a-Si3N4 with 4.3 F/nm² and 4.3 NH/nm², surface Si atom (bonded to F and 3 N; 1.7 Å below the adsorbate-free surface's top heavy atom) beside adsorbed atomic O, coverage 0.86 per nm² by r2SCAN on r2SCAN+rVV10 geometries (remark: one small patch, and a learned potential made the glass; the surface is metastable, as it has a lower form; a bond of the surface opens) => Q_Bader of Si (ground state) 3.14 e, Bader charge of Si with the core hole (hole charge included) 3.24 e
(101) surface of α-cristobalite SiO2 bearing 2.4 trimethylsiloxy and 2.4 OH groups per square nanometer, Si atom (in a molecule with no bond to the surface; bonded to 4 O) of intact adsorbed Si(OEt)4, coverage 0.61 per nm² by r2SCAN on r2SCAN+rVV10 geometries (remark: one of several forms of this termination) => Q_Bader of Si (ground state) 3.20 e, Bader charge of Si with the core hole (hole charge included) 3.42 e, adsorbate's uptake of Bader electrons in response to core ionisation (overstates the charge transfer) 0.07
pristine (001) facet of m-HfO2, Si atom (bonded to 4 O, and to O of the surface) of intact adsorbed Si(OEt)4, coverage 0.95 per nm² by r2SCAN on r2SCAN+rVV10 geometries (remark: the surface is metastable, as it has a lower form; partly dissociated, with a bond stretched by over 18%; at best metastable, as a reacted form is lower) => Q_Bader of Si (ground state) 3.19 e, Bader charge of Si with the core hole (hole charge included) 3.31 e, adsorbate's uptake of Bader electrons in response to core ionisation (overstates the charge transfer) 0.30